Simulation summary

## surface reaction SiH3N(CH3)2(ad) → N(CH3)2(ad) + SiH3(ad) on Si-terminated NbSi2(10-12) after deposition of 13.7 Si atoms/nm², 1.53 nm² cell
harmonic transition-state theory on r²SCAN+rVV10//rev-vdW-DF2 results
remark: the same calculation in rev-vdW-DF2 missed its lab check on clean surfaces' barriers; the layer has a lower arrangement that the search missed; the surface itself rearranges
common logarithm of the reaction probability per molecule striking the surface from the gas at 300 °C: -1.2

## initially bare TiN(100), after adsorbing 2.8 I per nm², 0.71 nm² cell
r²SCAN+rVV10 results
remark: from a provisional projection
average Ti-N back-bond ICOHP before surface modification (bonds that stay intact, surface Ti that receives 1 added I): -3.52 eV
ICOHP_avg,after of retained Ti–N back bonds for surface Ti coordinated by 1 added I: -3.09 eV

## reaction Ni(dmap)2* → Ni(dmap)* + dmap* on Al/Ni-terminated NiAl(110) precovered with 1.8 dmap per nm², 1.64 nm² cell, dmap: 1-dimethylamino-2-propoxide
r²SCAN+rVV10//rev-vdW-DF2 results
remark: the same calculation in rev-vdW-DF2 missed its lab check on clean surfaces' barriers; the layer rearranges into a higher form than its reference, and a lower one may exist; the search may have missed a lower arrangement of the layer; DFT didn't follow the whole path
intrinsic activation energy of the surface step, from the adsorbed reactant: 0.58 eV

## O vacancy near the interface of monoclinic HfO2 with its (001) face on amorphous SiO2, 2.0 Å into the amorphous SiO2 from interface 1
DFT-r2SCAN results
remark: one site in one model; a nearby site is lower; a lower state of another sort isn't counted; the same calculation in HSE06 missed its lab check
Et − EV (+2/0, m-HfO2): 3.36 eV

## reaction Ru(cymene)(tmm)* → Ru(cyclo[C(C(CH3)2)CHCHC(CH3)CHCH])(tmm)* + H* on Ru(0001) precovered with 3.8 NH per nm², 1.59 nm² cell, cymene: p-cymene, tmm: trimethylenemethane
harmonic transition-state theory on r²SCAN+rVV10//rev-vdW-DF2 results
remark: the same calculation in rev-vdW-DF2 missed its lab check on clean surfaces' barriers; may be too fast, as any rise to the separated fragments isn't counted
log10 kf(200 °C) in s⁻¹: 10.2
log10 kf(300 °C) in s⁻¹: 10.8
log10 kf(400 °C) in s⁻¹: 11.1

## amorphous Ga-Zn oxide (Ga:Zn = 5:1), O atom (bonded to 3 Ga; 2.40 Å from the defect) at an O vacancy holding one H (charge -1; as H on metal; the missing O was bonded to 3 Ga; nearest metals Ga at 1.6 Å, Ga at 1.7 Å, Ga at 2.1 Å, Ga at 3.2 Å and Ga at 3.6 Å)
DFT-r2SCAN results
remark: not checked against measurements; a learned potential made the glass; metals trap two of the electrons; without the cell's charged background, about 0.2 eV higher per unit of positive charge; with the core hole its sign may differ
O 1s binding energy shift without final-state effects, relative to the O average in the defect-free film: -0.20 eV
initial-state chemical shift of the O 1s XPS binding energy from the same atom's defect-free value: -0.04 eV

## OH/H-terminated Si(100)-(2×1) (one of each per dimer, all OH on the same side of the dimer row), reaction O-H* + O-Ta(NMe2)4* → (O)2Ta(NMe2)3* + HNMe2 (later ligand exchange; following O-H* + Ta(NMe2)5 → O-Ta(NMe2)4* + HNMe2; the grafted Ta is bonded to one O of the surface), 1.18 nm² cell
r²SCAN+rVV10 results
remark: may be largely strain
ZPE change from reactants to separated products: -0.02 eV

## monoclinic HfO2 (space group P21/c), S on O's site next to Zr on Hf's site, in its lowest form at each charge
DFT-r2SCAN results
remark: the supercell may bias an open shell's anisotropy; not checked against measurements
strain derivative of the defect formation energy, dE_f/dε, for biaxial tension in the (001) plane, q = -1, EF at the VBM: -319 meV/%
strain derivative of the defect formation energy under uniaxial tension along [100], charge state -1, Fermi level at the VBM: -70 meV/%

## monoclinic gallium sesquioxide, lithium-nitrogen pair (Li_{Ga}–N_{O}), charge 0, spin 1/2, on the O site with 3 Ga at a mean 1.91 Å and the Ga site with 6 O at a mean 2.00 Å, about C1 symmetry, nucleus: Ga with 3 O at 1.80 to 1.85 Å and 1 N at 1.94 Å, 1.94 Å from the atom with the most spin
DFT-HSE06 results
remark: the isotropic part lacks core polarization
gallium-69 hyperfine parameter along the principal axis of weakest coupling: -91.9 MHz
intermediate-magnitude principal value of the ⁶⁹Ga hyperfine tensor: -99.8 MHz
gallium-69 hyperfine parameter along the principal axis of strongest coupling: -105 MHz

## amorphous mixed oxide of indium, gallium and zinc in the atomic proportions 3:1:1, In atom (bonded to 6 O at 2.10 to 2.45 Å), defect-free, quenched sample 6
DFT-r2SCAN results
remark: such values missed their lab check, which had only other elements; a learned potential made the glass
¹¹⁵In NMR quadrupolar coupling parameter C_Q: -141 MHz
EFG tensor asymmetry: 0.81

## cubic indium monophosphide (InP) (space group F-43m), Sb_P at the In core of the 90° Shockley partial dislocation, Burgers vector 1/6⟨112⟩, line along ⟨110⟩, glide plane (111), core structure: glide set, with the double-period reconstruction, one defect per 16.7 Å of line
DFT-r2SCAN results
remark: this method missed its lab check in Si; the core shifts or is rebuilt, so it depends on the defects' spacing
binding energy to the dislocation in charge state 0 (positive = attractive): 0.55 eV

## Ge dangling bond (backed by two Si and one Ge) with B in place of the Ge near the interface of SiO2 on relaxed Si0.5Ge0.5(001), 0.9 Å into the Si0.5Ge0.5 from interface 1
DFT-HSE06 results
remark: one site in one model; not checked against measurements
passivation reaction energy (negative if exothermic) exchanging atoms with α-rhombohedral B and Ge (Fermi level at mid-gap of Si0.5Ge0.5): 0.95 eV

## gaseous propane (C3H8), C atom (bonded to 2 H and 2 C), isolated molecule
all-electron r²SCAN ΔSCF on r²SCAN+rVV10 geometries results
C 1s core-level shift with respect to C bound to 4 H atoms in gaseous CH4: -0.18 eV

## bare (10-10)-oriented β-Si3N4 surface, C atom (in C6H6N; bonded to H and 2 C, and to Si of the surface) of reacted aniline (split into C6H6N (on Si) and H (on N)), coverage 0.76 per nm²
r²SCAN on r²SCAN+rVV10 geometries results
remark: other products may be lower; less sure, as electrons probably drifted into a level that the hole pulls down
Bader charge on core-ionised C, counting the hole's positive charge: -1.39 e
Bader electrons gained by the adsorbate upon core-hole creation (overestimates the charge transfer): 0.27

## rutile SnO2 (space group P42/mnm), In on Sn's site next to Sb on Sn's site, charge +1, spin 1/2, about Cs symmetry, nucleus: In with 6 O at 2.10 to 2.28 Å, part of the defect, 2.28 Å from the atom with the most spin
DD-PBE0 on HSE06 geometries results
¹¹⁵In nuclear quadrupole coupling constant: 214 MHz
atomic spin population (Voronoi partitioning): -0.004 electrons

## tetragonal niobium trialuminide (NbAl3) (space group I4/mmm), tin dopant on a niobium site (Sn_{Nb}), rich limits set by the pure elements or spontaneous vacancies, ignoring other compounds
DFT-r2SCAN results
remark: not checked against measurements
solution energy of Sn under Nb-rich conditions, relative to bulk Sn: 5.02 eV
solution energy of Sn under Al-rich conditions, relative to bulk Sn: 3.10 eV